Computed values

r2SCAN+U run on Ni2SiO4 (Fd-3m), (100) surface finished: ionization energy = 6.82 eV
r2SCAN meta-GGA run on (100) Hf3TaC4 surface (Pm-3m) finished: surface energy = 1.79 J/m2
r2SCAN meta-GGA run on pseudobrookite-type Sc2TiO5 finished: energy of formation = -3.66 eV/atom
r2SCAN meta-GGA run on Mo24N13 (Pm) finished: volume = 11.8 Å³/atom
r2SCAN meta-GGA run on Hf2Ti6N7 (Fm-3m) finished: density = 7.60 g/cm³, energy above competing phases = 39 meV/atom, cohesive energy = 6.79 eV/atom, states at Fermi level = 0.57 per eV per atom
r2SCAN meta-GGA run on MgZr (P4/nmm), face: (0 0 1) finished: share of the equilibrium shape on {001} = 31 %
DFT (PBEsol) run on IrPt2Cu2 (P2_1/m) finished: net moment = 0.00 μB/atom
r2SCAN meta-GGA run on (0001) Zr3Ni6Al2 surface (P-6m2), non-spin-polarized finished: surface energy = 1.92 J/m2
HSE06 hybrid DFT run on CaLaAlSiN4 (P21) finished: theoretical band gap = 4.29 eV
r2SCAN meta-GGA run on honeycomb sodium iridate finished: shear modulus = 54 GPa, Young's modulus = 139 GPa
r2SCAN meta-GGA run on BiAlO3 (Pmc21) finished: shear modulus = 69 GPa, Young's modulus = 163 GPa
HSEsol run on strontium pyroantimonate (Sr2Sb2O7) (Fd-3m) finished: theoretical band gap = 0.28 eV; vs experiment: Sr2Sb2O7 (Imma): band gap 3.86 eV